DFT results

At the GGA-PBEsol level, Y2GeSiO7 (Cm) shows a calculated minimum direct energy gap of 4.453 eV.
As measured, unstrained Ga2O3 (β, C2/m) has a smallest direct gap of 4.9 eV (ARPES). At the HSE06@PBE level, monoclinic Ga2O3 (+1.5% biaxial strain parallel to (010)) shows a calculated minimum direct energy gap of 3.872 eV.